Calculated properties

chlorinated α-Al2O3(0001), with 5.1 terminal Cl and 5.1 bridging OH per nm², surface Al atom (bonded to 3 O and Cl; 2.1 Å below the surface's top heavy atom; one of 7 alike) by r2SCAN ΔSCF on r2SCAN+rVV10 geometries (remark: its lab check passed, but had no case like this) => E$_{B}$(Al 2p3/2) − E$_{B}$(substrate Al 2p3/2) -0.14 eV, Al 2p3/2 BE shift from the substrate line (initial-state part only) -0.40 eV, final-state (screening) contribution to the Al 2p3/2 binding energy shift from the substrate line 0.26 eV